Sn2Sb2Se5 [Cm] was studied in PBE, where its lattice constant a equals 13.29 Å, its lattice constant b equals 5.900 Å, its lattice constant c equals 9.426 Å, its density equals 5.519 g/cm³, its mean distance to the nearest neighbour equals 2.760 Å and its β of the conventional cell equals 134.5 °.

A substitutional vanadium impurity at the zirconium site (site 2 of 2) in trigonal ZrTaC2 [P-3m1] (1/9 substitution) was studied in PBEsol, where its lattice constant a equals 3.198 Å, its lattice constant c equals 15.67 Å, its mean distance from the doped site to its 6 nearest neighbours equals 2.208 Å and its change in volume per atom equals -1.739 %.